DFT results

When Na6Pb3P4S16 (R3m) is calculated with r2SCAN, the energy separation ΔE to the next valence band is 0.00 eV.
We ran r²SCAN+rVV10 on CsAcMnS4 (P21/m) and found that its mean Cs Bader volume is 38.4 Å3, its mean Mn Bader volume is 11.1 Å3, its mean Ac Bader volume is 24.1 Å3 and its mean S Bader volume is 32.3 Å3.
We ran HSE06 on SrPtGe2Si (I4mm) and found that its calculated band-gap energy is 0.00 eV.
We ran r2SCAN on SrYAuSi3 (Fmmm) and found that its E_f is -0.72 eV/atom.
We ran r2SCAN on Sc5AsSe4 (Immm) and found that its elastic stiffness constant C44 is 32.3 GPa, its elastic stiffness constant C55 is 86.5 GPa and its elastic stiffness constant C66 is 32.7 GPa.
We ran r²SCAN+rVV10 on C4H5LiO2 (C2/c) and found that its mean net atomic charge of Li from Bader analysis is 0.90 e, its mean net atomic charge of H from Bader analysis is 0.04 e, its mean net atomic charge of C from Bader analysis is 0.39 e and its mean net atomic charge of O from Bader analysis is -1.35 e.
When CaWON2 (P1) is calculated with r2SCAN, the K/μ is 1.78, the vl is 6.07 km s⁻¹, the sound velocity vT (shear mode) is 3.44 km s⁻¹, the Debye velocity is 3.82 km s⁻¹, the θD is 495 K and the minimal lattice thermal conductivity (k_min) is 1.4 W/(m·K).
When KSbF4 (Pmmn) is calculated with r²SCAN shifted to the HSE06 gap, the photon energy at which the direct absorption coefficient reaches 1 μm⁻¹ is 5.91 eV, the calculated blueshift of the absorption onset from the bandgap is 0.22 eV, the photon energy at which the direct absorption coefficient reaches 10 μm⁻¹ is 5.94 eV, the α_dir(589 nm) is 0.00 per μm and the ideal solar cell efficiency for a 0.5 μm thick absorber with direct absorption only is 0.0 %.